Simulation summary

Crystal & Symmetry & System & Functional & Remark & Result \\
\hline
Cu3Al & Pmmn & free-standing 1.16 nm thick (010) film, with the a axis shorter than b, 9 atomic layers, both faces Al/Cu-terminated & r2SCAN & this method missed its lab check on elements' work functions & work function Φ 4.30 eV \\
amorphous As2Se3 & - & reaction As-As + HCl → As-Cl + H-As of one molecule with one As-As bond, at one 2.52 Å bond picked as typical, with the attacked As bonded to 2 Se and 1 As, and the leaving As to 2 Se and 1 As at angles of 93° and 106° to the bond & PBE0-D3(BJ) on r²SCAN+rVV10 geometries & barely checked against measurements; a learned potential made the glass; other bonds change too; probably about 0.2 eV too low, to judge by coupled cluster on molecules; the highest of 4 saddles & saddle-point energy (isolated molecule + pristine glass taken as zero) 1.66 eV; energy barrier relative to the most stable pre-reaction complex at the bond 2.04 eV \\